Compound; Space group; System; Theory; Remark; Result
wurtzite GaN; P63mc; tantalum interstitial (Ta_i), total magnetic moment 0 μB for q = +5 and 1 μB for q = +4; r2SCAN meta-GGA; "the same atoms are lower as another defect; an unsure charge correction; such barriers missed their lab check, and real ones can be far lower"; "Marcus barrier for electron capture in charge state +5 0.76 eV; classical h⁺ capture barrier (CCD curve crossing, q_initial = +4) 0.11 eV; non-radiative hole-capture barrier by Marcus theory, starting from charge state +4 0.11 eV"
quartz (SiO2); P3221; zirconium-arsenic pair (ZrSi–AsSi), total magnetic moment 0 μB for q = +1 and 1 μB for q = 0; r2SCAN meta-GGA; "one charge is never the lowest (negative U); other motions may carry the capture; one vibration describes it poorly; such barriers missed their lab check, and real ones can be far lower"; Marcus barrier for electron capture in charge state +1 0.04 eV
4H-SiC; P63mc; P on C's site next to interstitial C, on the hexagonal site of C, net spin 0 μB at charge +1 and 1 μB at charge 0; HSE06 hybrid DFT; "may be a broken-symmetry spin state; it has rearranged away from the named sites; other motions may carry the capture; such barriers missed their lab check, and real ones can be far lower"; Marcus barrier for electron capture in charge state +1 0.00 eV